Computed values

Calculations on amorphous Ge33Te45Se22 with r2SCAN+rVV10 (remark: a learned potential made the glass; this method failed its lab check; its conductivities tend to be low) yield a Allen-Feldman thermal conductivity at 300 K of 0.136 W/(m K) and a thermal diffusivity at 300 K of 0.110 mm²/s.

Calculations on amorphous Ge0.11Si0.05Te0.68Se0.16 with r2SCAN+rVV10 (remark: a learned potential made the glass; this method failed its lab check; its conductivities tend to be low) yield a Allen-Feldman thermal conductivity at 300 K of 0.122 W/(m K) and a thermal diffusivity at 300 K of 0.107 mm²/s.

With r²SCAN, we obtain for Ti0.59Ta0.33Ni0.08 glass (remark: a learned potential made the glass; some cells are partly ordered; this method failed its lab check) a total thermal conductivity (600 K) of 9.79 W/(m K).

With r²SCAN, we obtain for boron at the zirconium position (BZr) in amorphous Zr–O (33.3 at.% Zr and 66.7 at.% O) (average over sites) (remark: the same calculation in HSE06 failed its lab check; a learned potential made the glass) a transition level above valence band (0/-1) of 0.48 eV.

With r2SCAN+rVV10, we obtain for amorphous Si0.41Mg0.31Al0.28O1.55 (remark: a learned potential made the glass; this method failed its lab check; its conductivities tend to be low) a Allen-Feldman thermal conductivity (100 K) of 0.511 W/(m K), a Allen-Feldman thermal conductivity (150 K) of 0.754 W/(m K), a Allen-Feldman thermal conductivity (200 K) of 0.924 W/(m K), a Allen-Feldman thermal conductivity (250 K) of 1.04 W/(m K), a Allen-Feldman thermal conductivity (400 K) of 1.24 W/(m K) and a Allen-Feldman thermal conductivity (500 K) of 1.30 W/(m K).

Calculations on amorphous La68Zr32 oxide with r²SCAN (remark: a learned potential made the glass) yield a static dielectric constant of 24.466.

With r²SCAN, we obtain for amorphous In0.84W0.16Ox (remark: a learned potential made the glass) a static dielectric constant of 18.449.

Calculations on amorphous Ta0.8Hf0.14Al0.06O2.37 with r2SCAN+rVV10 (remark: a learned potential made the glass) yield an electronic dielectric constant of 4.03 and a static dielectric constant of 15.5.

Calculations on amorphous Zn0.65In0.3Ga0.05Ox with r2SCAN+rVV10 (remark: a learned potential made the glass) yield a harmonic heat capacity (100 K) of 0.208 J/(g K), a harmonic heat capacity (150 K) of 0.295 J/(g K), a harmonic heat capacity (200 K) of 0.360 J/(g K), a harmonic heat capacity (250 K) of 0.406 J/(g K), a harmonic heat capacity (300 K) of 0.439 J/(g K) and a harmonic heat capacity (400 K) of 0.479 J/(g K).

Calculations on the nitrogen self-interstitial (N_i) in amorphous Al–N–O (42.9 at.% Al, 14.3 at.% N and 42.9 at.% O) with HSE06 (remark: this method missed its lab check in oxides; a learned potential made the glass; often inside a band) yield a standard deviation over sites of the vertical level above valence band (charge -2 to -3) of 0.44 eV.

Calculations on amorphous In2O3–SnO2–ZnO (69.1 mol% In2O3, 14.1 mol% SnO2, 16.7 mol% ZnO) with r2SCAN+rVV10 (remark: a learned potential made the glass; this method failed its lab check; its conductivities tend to be low) yield a Allen-Feldman thermal conductivity (600 K) of 0.903 W/(m K).

With r²SCAN, we obtain for Ni0.63Zr0.37 glass (remark: a learned potential made the glass) a harmonic heat capacity (100 K) of 0.228 J/(g K), a harmonic heat capacity (150 K) of 0.285 J/(g K), a harmonic heat capacity (200 K) of 0.312 J/(g K), a harmonic heat capacity (250 K) of 0.325 J/(g K), a harmonic heat capacity (300 K) of 0.333 J/(g K) and a harmonic heat capacity (400 K) of 0.342 J/(g K).

With r²SCAN, we obtain for W0.78Al0.22 glass (remark: a learned potential made the glass; some cells are partly ordered; this method failed its lab check) a total thermal conductivity (600 K) of 9.32 W/(m K).

With r2SCAN+rVV10, we obtain for amorphous Ge0.17Sb0.27Se0.56 (remark: a learned potential made the glass) a harmonic heat capacity (500 K) of 0.275 J/(g K) and a harmonic heat capacity (600 K) of 0.276 J/(g K).

Calculations on amorphous Ge25Sb20Se55 with r2SCAN+rVV10 (remark: a learned potential made the glass) yield a harmonic heat capacity (500 K) of 0.285 J/(g K) and a harmonic heat capacity (600 K) of 0.287 J/(g K).

Calculations on amorphous Si–C (73 at.% Si and 27 at.% C, 2.199 g/cc) with r2SCAN+rVV10 (remark: a learned potential made the glass) yield a pressure of -5.5 GPa.